TaHf2C3 in I4/mmm by rSCAN => density of electronic states g(E) within roughly 0.2 eV on either side of the Fermi level 0.200 states/eV per atom
ZrHfS2Se2 in C2, C2 atomic arrangement with 50% mixed pairs by PBE (remark: doubtful: it includes the strain energy of another functional's geometry) => energy relative to the C2 ordering with 67% unlike pairs -0.022 meV per atom